{"compound": "Ti5Sn", "space_group": "Cmmm", "system": "(100) surface, 8.0 Å film", "method": "DFT (r2SCAN)", "density of states within about 0.2 eV of the Fermi level [states/eV per atom]": 1.160}
{"compound": "Ca₂Pd₃", "space_group": "P4/mbm", "method": "HISS", "remark": "doubtful", "density of states within about 0.2 eV of the Fermi level [states/eV per atom]": 0.240}
{"compound": "V₄MoMn₅", "space_group": "P4/mmm", "system": "(101) slab, 11.2 Å slab", "method": "DFT (r2SCAN)", "density of states within about 0.2 eV of the Fermi level [states/eV per atom]": 0.609}
{"compound": "La9Ga4", "space_group": "I4/m", "system": "(101) surface, 4.7 Å film", "method": "hybrid DFT (HSE06)", "density of states within about 0.2 eV of the Fermi level [states/eV per atom]": 1.213}
{"compound": "β-TiCu₄", "system": "(001) slab, 6.4 Å slab", "method": "BEEF-vdW", "density of states within about 0.2 eV of the Fermi level [states/eV per atom]": 0.559}
{"compound": "Zr₂CoNi", "space_group": "P2₁/m", "system": "(010) slab, 6.0 Å slab", "method": "TASK", "density of states within about 0.2 eV of the Fermi level [states/eV per atom]": 0.746}
{"compound": "CaMgYZn", "system": "(110) thin film, approximately 10 Å thick, with Sc on the outermost Ca sites", "method": "vdW-DF3-opt1", "remark": "doubtful", "density of states within about 0.2 eV of the Fermi level [states/eV per atom]": 1.172}
{"compound": "SrMgLaIn", "system": "(110) thin film, approximately 14 Å thick, with Hg on the outermost In sites", "method": "vdW-DF2", "density of states within about 0.2 eV of the Fermi level [states/eV per atom]": 0.995}